DFT results

According to r2SCAN+rVV10, GaN(10-10) with one NH₂ on each top Ga and one H on each top N, with adsorbed CO (associative (non-dissociative) adsorption at 1.01 nm⁻²) (remark: not checked against measurements; at best metastable, as a reacted form is lower in r2SCAN+rVV10) has an adsorption energy (negative if bound) of -0.20 eV.
At the BEEF-vdW on rev-vdW-DF2 geometries level, an ordered monolayer of the phosphonic acid C8H19O3P (R-PO(OH)2 → RPO3H* + H*, R = octyl, H* on a surface anion) on clean β-Ga₂O₃ (010) surface (remark: not checked against measurements; the uncoated surface has a lower, rebuilt form; a small difference, which magnifies errors; at one density or more, protons moved, so the layer isn't quite the equation's product; at one density or more, includes a rearrangement of the surface) shows a reaction energy per added molecule (on going from 1.46 to 2.91 per nm², negative if favourable) of -3.0 eV and a reaction energy per added molecule (on going from 2.91 to 4.37 per nm², negative if favourable) of -2.1 eV.
According to r2SCAN, an O atom (bonded to 2 In and 2 Ga; 2.52 Å from the defect) at an O vacancy holding one H (charge +1; as H on metal; the missing O was bonded to 1 In, 1 Ga and 1 Zn; nearest metals Ga at 1.7 Å, In at 2.0 Å, Zn at 3.2 Å, Ga at 3.2 Å and In at 3.7 Å) in amorphous In-Ga-Zn oxide (In:Ga:Zn = 3:2:1) (remark: such values missed their lab check; a learned potential made the glass; includes a lasting rearrangement of the glass; the sign means little, as η is near 1) has a quadrupole coupling C_Q of ¹⁷O of 2.41 MHz and a field-gradient asymmetry η of 0.93.
At the r2SCAN+rVV10 level, the band of the O-H stretch of hydrogen-bonded OH bonded to Ga and In (one mode per cell) at the reacting site before the step O-SiH2(NHtBu)* + H2O → O-SiH2(OH)* + tBuNH2 (earlier: SiH2(NHtBu)2 binds at O-H and loses NHtBu as tBuNH2) on amorphous InGaZnO4 with 6.9 OH per nm² (1.2 nm² cell) (remark: such values missed their lab check in r2SCAN+rVV10; one small patch, and a learned potential made the glass) shows a harmonic wavenumber of 3205 cm-1 and a harmonic wavenumber with D in place of H of 2339 cm-1.
According to r2SCAN+rVV10 on r2SCAN geometries, an interstitial Cr impurity in hydrogenated silicon nitride dielectric (amorphous SiN:H, [H] = 20 at.%) (E_F = (E_VBM + E_CBM)/2) (remark: not checked against measurements; the glass is a bond-switching model; no lower charge was tried; the guest binds to a flaw of the glass in some cells) has a most stable charge state of 0.00 e.
According to LAK on r2SCAN geometries, ZnSe (F-43m) with Cl on 3.12% of the Se sites (6.9×10²⁰ cm⁻³) (periodic array of neutral dopants, at the undoped r2SCAN lattice, no spin-orbit coupling) (remark: not checked against measurements; the sampled k-points may miss some valleys) has a Fermi level above the conduction band edge of 1.023 eV.
According to HISS, a nitrogen dopant on an oxygen site (NO) in o-HfO₂ (Pca2₁) (3-coordinate O site, mean O–Hf bond length 2.10 Å, spin-only moments 1 μB (charge 0) and 0 μB (charge -1), charge -1 in a higher-lying local minimum) (remark: such values missed their lab check) has a relaxation energy (charge 0, from the geometry of charge -1) of 1.32 eV, a Huang Rhys factor (charge 0, from the geometry of charge -1) of 38, an effective phonon energy (charge 0, along the 0/-1 configuration coordinate) of 30 meV, a relaxation energy (charge -1, from the geometry of charge 0) of 1.31 eV, a Huang Rhys factor (charge -1, from the geometry of charge 0) of 36 and an effective phonon energy (charge -1, along the 0/-1 configuration coordinate) of 31 meV.
At the harmonic transition-state theory on optB88-vdW//rev-vdW-DF2 level, the reaction Si₂H₆* → SiH₃SiH₂* + H* on Si-terminated PtSi(011) (axes b < a < c) precovered with 5.1 F per nm² (surface cell area 1.58 nm²) (remark: the same calculation in rev-vdW-DF2 missed its lab check on clean surfaces' barriers; any barrier to entering the layer is left out) shows a log10 of the reaction probability per collision from the gas (300 °C, if the layer doesn't block it) of -3.3.
At the r2SCAN+rVV10 with HSE06 band edges level, a molybdenum interstitial (Moᵢ) in CdTe (remark: a lower state may be missing) shows a zero phonon line (electron capture at charge +2) of 0.93 eV and a relaxation energy (electron capture at charge +2) of 0.55 eV.
According to r2SCAN, an O vacancy with added N near the interface of monoclinic HfO2(001) on amorphous SiO2 (1.5 Å into the monoclinic HfO2 from interface 1) (remark: one site in one model; one charge is only metastable; includes a wider rearrangement of the stack; the same calculation in HSE06 missed its lab check) has a transition level above valence band of monoclinic HfO2 (+5/+4) of -0.19 eV.
According to r2SCAN+rVV10, a shorted capacitor of polar (Pca21) Hf0.5Zr0.5O2 (001) on Ti-ended TiN(111) and under Ta(110) (8 cation planes thick, ordered alloy, rock-salt TiN and bcc Ta strained to fit the film, abrupt single-domain model, polarization counted from cubic fluorite, polarized away from the top interface, planes counted from the interface that the polarization points away from) (remark: not checked against measurements; the film became distorted at an interface) has a mean cation Bader charge in cation plane 7 of 2.54 e and a mean cation Bader charge in cation plane 8 of 1.96 e.
According to DD-r2SCAN, a germanium dopant on a silicon site neighboring an oxygen monovacancy (GeSi–VO) in quartz (SiO₂) (P3₂21) (total magnetic moment 0 μB for q = +2 and 1 μB for q = +1) (remark: one charge is never the lowest (negative U); an unsure charge correction; such values missed their lab check) has a vertical emission energy if radiative (electron capture at charge +2) of 3.34 eV, a vertical photoionization energy (electron release from charge +1) of 9.04 eV, a vertical emission energy if radiative (hole capture at charge +1) of 1.54 eV and a vertical photoionization energy (hole release from charge +2) of 7.24 eV.
At the harmonic transition-state theory on optB88-vdW//rev-vdW-DF2 level, the reaction TaBr5* → TaBr4* + Br* on Si-terminated TaSi2(10-12) precovered with 3.9 N(CH3)2 per nm² (1.53 nm² cell) (remark: the same calculation in rev-vdW-DF2 missed its lab check on clean surfaces' barriers; it may split as it lands; the surface itself rearranges; may be too fast, as any rise to the separated fragments isn't counted) shows a log10 of the forward rate constant in s⁻¹ (200 °C) of 5.8, a log10 of the forward rate constant in s⁻¹ (300 °C) of 7.1 and a log10 of the forward rate constant in s⁻¹ (400 °C) of 7.9.
According to DD-PBE0 on HSE06 geometries, Cu on Zn's site next to Sn on Zn's site in wurtzite ZnO (P63mc) (charge +2, spin 1/2, about C1 symmetry, nucleus: O with 1 Cu at 1.91 Å and 3 Zn at 1.97 to 2.00 Å, 1.91 Å from the atom with the most spin) has an isotropic ¹⁷O hyperfine coupling a of -37.0 MHz, an axial ¹⁷O hyperfine coupling b (A∥ = a + 2b) of -16.4 MHz, a quadrupole coupling eQVzz/h of ¹⁷O of -2.06 MHz and a net spin on the atom (in its Voronoi cell) of 0.092 electrons.
According to r2SCAN, ZrN (Fm-3m) ([110] compression with full transverse and shear relaxation) (remark: past the first instability in r2SCAN) has a transverse strain (along [001], at 22% compressive strain) of -0.4 %, a transverse strain (along [001], at 24% compressive strain) of -0.1 %, a transverse strain (along [001], at 26% compressive strain) of 0.8 %, a transverse strain (along [001], at 28% compressive strain) of 1.6 %, a transverse strain (along [001], at 28.5% compressive strain) of 1.9 % and a transverse strain (along [001], at 29% compressive strain) of 2.1 %.
According to r2SCAN+rVV10//rev-vdW-DF2, the transfer of one hydrogen atom from H₂O* to the surface, leaving OH*, on Mo(110) initially covered with 2.3 EtCp groups/nm² (surface cell area 1.75 nm²) (remark: the same calculation in rev-vdW-DF2 missed its lab check on clean surfaces' barriers) has an activation barrier from the adsorbed reactant of 0.21 eV and a reverse activation barrier from the separately adsorbed products of 1.94 eV.